DFT results

At the r²SCAN+rVV10 level, an F atom (bonded to Hf of the surface; accepting an H bond from O) of reacted HF (split into F (on Hf) and H (on O)) on hydroxylated (-111) surface of monoclinic HfO$_{2}$ with 2.3 terminal and 2.3 bridging OH groups per nm² (surface concentration Γ = 0.76 nm⁻²) (remark: other products may be lower) shows a F–Hf bond length to the surface of 2.02 angstrom, an acceptor···H separation in the H bond accepted from O–H of 1.74 angstrom and a height above the topmost non-hydrogen atom of the adsorbate-free surface of 0.0 angstrom.